{"formula": "pristine Ru(0001)", "case": "C atom (in C12H13Ru; bonded to H, 2 C and Ru; C-C 1.42 to 1.46 Å, C-Ru 2.39 Å; one of 6 alike) of reacted (benzene)(1,3-cyclohexadiene)ruthenium (split into C12H13Ru (on Ru) and H (on Ru)), adsorbate coverage of 0.99 per nm²", "xc": "r2SCAN on r2SCAN+rVV10 geometries", "remark": "other products may be lower", "Q_Bader of C (ground state) [e]": -0.14, "QTAIM charge of C in the presence of the core hole, including the hole's charge [e]": -1.24, "ΔN_Bader of the adsorbate (core-hole state minus ground state, overestimates charge transfer)": 0.81, "full span of initial-state C 1s XPS shifts within the set of like atoms (highest − lowest) [eV]": 0.45}
{"formula": "chlorine-functionalized SiO2(101) in the α-cristobalite phase with 4.9 Cl per nm²", "case": "inhibitor layer of aniline (bound by aniline + Cl* → C6H6N* + HCl), 1.63 nm² of surface per supercell", "xc": "r2SCAN+rVV10", "remark": "this method missed its lab check on layers' densities and losses; this layer may not form", "reaction energy per additional molecule on increasing the coverage from 3.7 to 4.3 nm⁻² [eV]": -0.08, "reaction energy per additional molecule on increasing the coverage from 4.3 to 4.9 nm⁻² [eV]": -0.12}
{"formula": "W", "sg": "Pm-3n", "case": "substitutional Al atom (AlW), most stable of the symmetry-inequivalent sites", "xc": "PBEsol on r2SCAN geometries", "remark": "not checked against measurements", "dissolution energy of Al, referenced to bulk Al [eV]": 0.12}
{"formula": "gaseous Ru(C2H4)(CO)", "case": "name: carbonyl(ethylene)ruthenium", "xc": "ωB97M-V//ωB97X-D3(BJ)", "remark": "not checked against measurements", "vertical photodetachment energy of the anion [eV]": 1.45}
{"formula": "amorphous In-Ga-Zn-O (In:Ga:Zn = 2:1:1)", "case": "Zn atom (bonded to 4 O at 1.94 to 2.05 Å), pristine, quenched model 3", "xc": "r²SCAN", "remark": "such values missed their lab check; a learned potential made the glass", "⁶⁷Zn quadrupolar coupling constant C_Q [MHz]": 22.1, "electric field gradient asymmetry parameter": 0.50}
{"formula": "amorphous HfO2 with 6.7 OH per nm²", "case": "O atom (in CH3O3S; bonded to S, and to Hf of the surface; one of 2 alike) of reacted MeSO3H (split into CH3O3S (on Hf) and H (on O)), coverage 0.84 per nm²", "xc": "r2SCAN on r2SCAN+rVV10 geometries", "remark": "one small patch, and a learned potential made the glass; other products may be lower", "Q_Bader of O (ground state) [e]": -1.39, "QTAIM charge of O in the presence of the core hole, including the hole's charge [e]": -0.80, "ΔN_Bader of the adsorbate (core-hole state minus ground state, overestimates charge transfer)": 0.15, "full span of initial-state O 1s XPS shifts within the set of like atoms (highest − lowest) [eV]": 0.07}
{"formula": "CuAl2", "sg": "I4/mcm", "case": "(111) slab, outer planes as cut: Al/Al2/Al/Cu2 at depths of 0.0/0.6/1.2/1.4 Å, axes: 6.0 × 6.0 × 4.9 Å", "xc": "rev-vdW-DF2", "remark": "not checked against measurements", "workfunction [eV]": 4.3}
{"formula": "gas-phase reaction Ga(hfac) + H2O → Ga(OH) + Hhfac", "case": "hfac: hexafluoroacetylacetonato", "xc": "r2SCAN-D4//PBE0-D3(BJ)", "remark": "not checked against measurements", "reaction enthalpy ΔH_r at T = 298 K [kJ/mol]": 65.8}
{"formula": "interstitial H near the interface of amorphous SiO2 on amorphous InGaZnO4", "case": "0.6 Å into the amorphous SiO2 from interface 2, bonded to 1 O at charge +1, bonded to 1 Si at charge -1, Fermi level at the VBM of amorphous InGaZnO4, against H2 molecules", "xc": "HISS", "remark": "one site in one model; its depth differs with its charge; not checked against measurements", "E^f (q = -1) [eV]": 3.97}
{"formula": "amorphous Si3N4 with 4.3 NH2 and 4.3 NH per 100 Å² of surface", "case": "reaction [C7H5O2]* + Ru(tmm)(CO)3 → [C7H5O2]Ru(tmm)(CO)2* + CO (Ru(tmm)(CO)3 = tricarbonyl(trimethylenemethane)ruthenium) at a full inhibitor layer of benzoic acid (bound by PhCOOH + NH2* → C7H5O2* + NH3; 4.3 per nm²), 1.16 nm² of surface per supercell", "xc": "r2SCAN+rVV10", "remark": "not checked against measurements; from a constrained structure, not a true saddle; its edge-sharing tetrahedra may be unusually reactive; one patch of a glass that a learned potential made; the slab has a lower form", "transition-state energy referenced to the reactants at infinite separation [eV]": 4.99, "activation energy from the adsorbed state [eV]": 5.48}
{"formula": "Ni2Si", "sg": "Pnma", "case": "C at a vacancy trap on the Si sublattice, C coordinated by 6 Ni, vacancy formation energy included, referenced to diamond and elemental Si", "xc": "PBEsol on rescaled r2SCAN geometries", "remark": "not checked against measurements", "E_sol (no ZPE) [eV]": 3.66}
{"formula": "wurtzite GaN", "case": "N-vacancy-assisted migration of N-site O, path: the lowest for long-range travel within one plane, charge +2", "xc": "r²SCAN", "remark": "the pair may not be bound; not checked against measurements", "E_m [eV]": 4.01}
{"formula": "polycrystalline L12 Al3Sc interconnect line with a 1 nm nonconducting liner", "case": "trench twice as deep as wide, 295 K, diffuse (p = 0) walls, grain length equal to conductor width", "xc": "PBEsol + a Boltzmann-Landauer line model", "remark": "not checked against measurements; some of the line model's inputs missed their lab checks; the grain boundaries' resistance may depend on the cell", "line resistance (8 nm trench width) [Ω/μm]": 5700, "line resistance (10 nm trench width) [Ω/μm]": 2650, "line resistance (15 nm trench width) [Ω/μm]": 723, "line resistance (20 nm trench width) [Ω/μm]": 305, "line resistance (50 nm trench width) [Ω/μm]": 24.9, "line resistance (12 nm trench width) [Ω/μm]": 1460}
{"formula": "bare Mo(110) surface", "case": "reaction RuCp2 → C10H9Ru* + H* (by C-H scission; RuCp2 = bis(cyclopentadienyl)ruthenium), 1.12 nm² of surface per supercell", "xc": "RPBE//r2SCAN+rVV10", "remark": "not checked against measurements", "reaction energy from the separated reactants to the adsorbed products [eV]": -1.44}
{"formula": "H3O⁺-mediated Si–N hydrolysis in the SiN_x cluster model Si(OH)3-NH2 in aqueous acid", "case": "4 added explicit waters, c(etchant) = 1 mol/L, along the associative path", "xc": "PBE0-D3(BJ)/SMD//B3LYP-D4", "remark": "this method missed its lab check; in ωB97M-V/SMD it lies below a neighboring minimum, so is no barrier from that side", "TS2 free energy referenced to the free reactants (H-transfer step, T = 25 °C) [kJ/mol]": -13.5}
{"formula": "clean TiN(100) surface", "case": "MoF6 adsorbed on a full inhibitor layer of acetic acid (bound by AcOH → C2H3O2* + ½ H2; 5.6 per nm²), less one molecule per cell,, 1.78 nm² of surface per supercell", "xc": "r2SCAN+rVV10", "minimum F(molecule)–Ti(surface) distance [angstrom]": 1.98, "precursor Mo height above the top non-hydrogen atom of the undisturbed layer [angstrom]": -0.5, "net Bader charge of the adsorbed molecule [e]": -1.41}